Computed values

Ga1 Rh3 Y1 [Pm3̄m, no. 221] | LDA | formation energy -0.13 eV atom⁻¹
Ga3 Pt2 [P3̄m1, no. 164] | WC | formation energy -0.62 eV atom⁻¹
Ge1 N1 Na1 O1 [R3m, no. 160] | SCAN | formation energy -0.29 eV atom⁻¹
LiNiBC [P4/nmm] | MACE-MPA-0 (machine-learned potential) | formation energy 0.38 eV atom⁻¹
Hg1 Se1 Te1 Zn1 [R3m, no. 160] | PET-OMAD-S (machine-learned potential) | formation energy -0.29 eV atom⁻¹
Cl3 Cs2 Rb1 [P3̄m1, no. 164] | PET-OMAD-S (machine-learned potential) | formation energy -1.97 eV atom⁻¹
Ga1 In1 N2 [R3m, no. 160] | PBE | formation energy -0.11 eV atom⁻¹
Br6 Fe1 Mg2 [Fm3̄m, no. 225] | WC (remark: doubtful: it includes the strain energy of another functional's geometry) | formation energy -0.63 eV atom⁻¹
N1 Nb1 Zr1 [P3m1, no. 156] | LDA | formation energy -1.44 eV atom⁻¹
Cr3 Sn1 [Pm3̄n, no. 223] | LDA | formation energy 0.22 eV atom⁻¹
HfPd2Li [Fm-3m] | PBEsol | formation energy -0.60 eV atom⁻¹
WTaN2 [P3m1] | PBE (remark: doubtful: it includes the strain energy of another functional's geometry) | formation energy -0.55 eV atom⁻¹
TiZr3N4 [I4/mmm] | MACE-MPA-0 (machine-learned potential) | formation energy -1.70 eV atom⁻¹
C1 Mo2 Si1 [Pmm2, no. 25] | r2SCAN | formation energy -0.01 eV atom⁻¹
wurtzite cadmium telluride [P6₃mc, no. 186] | PBEsol | formation energy -0.36 eV atom⁻¹; vs experimental value: CdTe (zincblende, F-43m): formation enthalpy = -22.1 kcal/mol
ZrTiSi [R3m] | r2SCAN | formation energy -0.29 eV atom⁻¹
In2 Mg3 [R3̄m, no. 166] | PBE (remark: doubtful: it includes the strain energy of another functional's geometry) | formation energy -0.01 eV atom⁻¹
RhCuAl4 [I422] | RPBE (remark: doubtful: it includes the strain energy of another functional's geometry) | formation energy -0.41 eV atom⁻¹
vacancy-ordered double perovskite cesium hexachlorotungstate(IV) | PBEsol | formation energy -1.43 eV atom⁻¹; vs experimental value: formation enthalpy = -1446 kJ/mol (298 K, combustion calorimetry)
Sr2AsBr [R-3m] | PET-MAD-S 1.6 (machine-learned potential) | formation energy -1.91 eV atom⁻¹
HfZr2C2N [P3m1] | PBEsol | formation energy -1.32 eV atom⁻¹
NaLi7Se4 [P-43m] | r2SCAN | formation energy -1.41 eV atom⁻¹
zinc-blende ZnSe [F-43m] | rSCAN | formation energy -0.85 eV atom⁻¹; vs experimental value: formation enthalpy = -163 kJ/mol (298 K)
B3 In1 N4 [P4̄3m, no. 215] | PET-OMat-S (machine-learned potential) | formation energy -0.22 eV atom⁻¹
Au1 In1 Sb1 [P4/nmm, no. 129] | SevenNet-0 (machine-learned potential) | formation energy -0.12 eV atom⁻¹
Ag1 Cu1 Pt1 [F4̄3m, no. 216] | PET-OMat-S (machine-learned potential) | formation energy 0.24 eV atom⁻¹
Ag2 Al1 Cu1 [P3m1, no. 156] | revPBE (remark: doubtful: it includes the strain energy of another functional's geometry) | formation energy 0.04 eV atom⁻¹
TaNbWC3 [I4mm] | PBEsol | formation energy -0.38 eV atom⁻¹
Ge1 Hf1 Si1 Ti1 [Cmm2, no. 35] | rev-vdW-DF2 (remark: doubtful: it includes the strain energy of another functional's geometry) | formation energy -0.48 eV atom⁻¹
cadmium sulfide (CdS) [P6₃/mmc, no. 194] | PET-OMat-S (machine-learned potential) | formation energy -0.47 eV atom⁻¹; vs experimental value: CdS (greenockite, P63mc): formation enthalpy = -161.9 kJ/mol, or -0.839 eV/atom (298.15 K)
Ag1 Al1 Si1 [P4/nmm, no. 129] | r2SCAN | formation energy 0.20 eV atom⁻¹
Al1 Li1 Si1 [F4̄3m, no. 216] | SevenNet-l3i5 (machine-learned potential) | formation energy -0.22 eV atom⁻¹